Task: estimate the r²SCAN+rVV10 result for Cs3 La3 S8 U1 (space group R-3m, rhombohedral).
Answer: magnetization 0.046 T

Q: What does r²SCAN+rVV10 give for Bi6 Ge1 Te10 (space group R-3m, rhombohedral)?
A: The EFG Vzz (Ge) is 0.40 ×10²¹ V/m², the asymmetry parameter η of the Ge EFG tensor is 0.00, the Ge NQCC (absolute value) is 1.91 MHz and the frequency of the uppermost Ge NQR line is 0.318 MHz.

Task: estimate the r2SCAN meta-GGA result for Ac2 O6 Sn1 Zn1 (space group P2_1/c, monoclinic).
Answer: Sn 5s electron count per atom (filled states) 0.6, mean energy of the filled tin 5s states measured from the valence band edge -6.32 eV, Sn 5p electron count per atom (filled states) 0.8, mean energy of the filled tin 5p states measured from the valence band edge -3.70 eV, O 2p electron count per atom (filled states) 4.9 and mean energy of the filled oxygen 2p states measured from the valence band edge -1.97 eV

Task: estimate the r²SCAN+U result for F2 Mg1 Mn2 O8 P2 (space group P1, triclinic).
Answer: valence-band effective DOS at 300 K 3.8e+20 cm^-3, spacing between the uppermost valence band and the next one of like spin 0.41 eV and E_VBM − E_VBM(opposite spin) 0.68 eV

Task: estimate the r2SCAN meta-GGA result for Cs1 Fe1 Hf1 S3 (space group P-1, triclinic).
Answer: minimum iron–sulfur bond distance d_min 2.32 Å, minimum hafnium–sulfur bond distance d_min 2.54 Å and minimum cesium–sulfur bond distance d_min 3.44 Å

Task: estimate the r²SCAN+U result for Br6 Cd1 Rb1 U1 (space group P-31c, trigonal).
Answer: EFG Vzz (Rb) -0.97 ×10²¹ V/m², asymmetry parameter η of the Rb EFG tensor 0.00, Rb NQCC (absolute value) 3.13 MHz, frequency of the uppermost Rb NQR line 1.57 MHz, EFG Vzz (Cd) -0.73 ×10²¹ V/m² and asymmetry parameter η of the Cd EFG tensor 0.00

Task: estimate the r²SCAN+rVV10 result for C5H6N2OSe (space group P2_1/c, monoclinic).
Answer: computed E_gap 2.5 eV

Task: estimate the r2SCAN meta-GGA result for Ca2 La1 Ni6 Zn9 (space group P6/mmm, hexagonal).
Answer: average Bader volume of Ca 13.4 Å3, average Bader volume of La 20.6 Å3, average Bader volume of Ni 15.2 Å3 and average Bader volume of Zn 15.7 Å3

Q: What does r²SCAN+rVV10 give for Ag1 Am1 Cl6 Cs2 (space group Fm-3m, cubic)?
A: The V/N is 31 A^3/atom.

Q: What does r2SCAN meta-GGA give for Co1 Pt1 Sc3 (space group P-1, triclinic)?
A: The mean Bader effective charge QB of Sc is 1.45 e, the mean Bader effective charge QB of Co is -1.77 e and the mean Bader effective charge QB of Pt is -2.58 e.

Q: What does r2SCAN meta-GGA give for Ba2 C1 Ru2 Si2 (space group C2/m, monoclinic)?
A: The V/N is 22 A^3/atom.

Q: What does r2SCAN meta-GGA give for Au2 Ge1 Sr1 (space group Cmcm, orthorhombic)?
A: The average imaginary part of the interband relative permittivity (800–2500 nm) is 30.